Sc-substituted wurtzite GaN (41.7% cation-site substitution), (0001) film, biaxial strain ε = 0%, one Ga28Sc20N48 quasirandom cell, no domain walls / LDA (remark: not checked against measurements) / elastic stiffness constant C11 278 GPa / elastic stiffness constant C12 149 GPa / elastic stiffness constant C13 135 GPa / elastic stiffness constant C33 196 GPa / elastic stiffness constant C44 74 GPa
Gd-substituted wurtzite Al0.83Sc0.17N (8.33% cation-site substitution), zero stress, one Al36Sc8Gd4N48 special quasirandom structure (SQS), single-domain / PBEsol (remark: not checked against measurements) / elastic stiffness constant C11 289 GPa / elastic stiffness constant C12 144 GPa / elastic stiffness constant C13 123 GPa / elastic stiffness constant C33 230 GPa / elastic stiffness constant C44 89 GPa
polar orthorhombic (Pca21) HfO2 with La on 12.5% of the cation sites and Nb on 12.5% of the cation sites, stress-free, one quasi-random Hf24La4Nb4O64 cell, single domain, axis 1 the long one and 3 along the polarization as counted from fluorite / r2SCAN+rVV10 (remark: not checked against measurements) / elastic stiffness constant C11 250 GPa / elastic stiffness constant C22 357 GPa / elastic stiffness constant C33 302 GPa / elastic stiffness constant C23 116 GPa / elastic stiffness constant C13 61 GPa / elastic stiffness constant C12 107 GPa
Sb-substituted wurtzite AlN (8.33% cation-site substitution), zero stress, one Al44Sb4N48 special quasirandom structure (SQS), single-domain / PBEsol (remark: not checked against measurements) / elastic stiffness constant C11 328 GPa / elastic stiffness constant C12 132 GPa / elastic stiffness constant C13 100 GPa / elastic stiffness constant C33 325 GPa / elastic stiffness constant C44 85 GPa